{"compound": "thermal ALD of RuAl on Al-terminated RuAl(100) from Ru(tmm)(CO)3, then Al(N(CH3)2)3, then H2", "system": "doses: 10 Pa for 2 s then 100 Pa for 10 s then 100 Pa for 10 s, with 5 s purges, tmm: trimethylenemethane", "method": "a mean-field microkinetic model on r2SCAN+rVV10//rev-vdW-DF2 (worse than guessing on published processes)", "remark": "this model missed its lab check; growth from the precursor alone may be false; the model has no sink for the precursor's carbon, so any that stays limits growth; the cycles deposit an excess of the co-reactant's metal, with solid C favoured; the co-reactant alone keeps depositing its own metal", "net growth per cycle (GPC) of Al at 400 °C [atoms/nm²]": 5.3, "net growth per cycle (GPC) of Ru at 400 °C [atoms/nm²]": 0.12}